According to r²SCAN, Cs4KClI4 in #71 has a formation energy of -1.94 eV per atom.

According to vdW-DF-cx, Sn3Pb5 in #215 has a formation energy of 0.26 eV per atom.